First-principles data

Calculations on TaON(11-1)/MgSe<sub>2</sub>(100) with r²SCAN+rVV10 yield a work of separation of 0.63 J/m², a shortest distance across of 2.08 Å and an interface dipole of -0.39 eV.
With HSE06 + SOC, we obtain for the SiGe (Ge fraction 0.8125)–Ge heterointerface grown on Si<sub>0.25</sub>Ge<sub>0.75</sub>(001) an electron barrier from the first layer into the second of -0.035 eV, a hole barrier from the first layer into the second of -0.194 eV, a calculated first layer's gap of 0.932 eV and a calculated second layer's gap of 0.704 eV.